Computed values

formula; space group; system; method; result
Mg2SnCdSe4; C2/m, No. 12; in the Mg2SnZnSe4 lattice; DFT-r2SCAN; "mean nearest-neighbour distance 2.746 angstrom; average nearest-neighbor distance at the 6-coordinate Cd site 2.835 angstrom"
Sn3Se4Te2; P3m1, No. 156; in the Mo3Se4Te2 lattice; r2SCAN+D3(BJ); "mean nearest-neighbour distance 2.805 angstrom; average nearest-neighbor distance at the 6-coordinate Sn site 2.808 angstrom"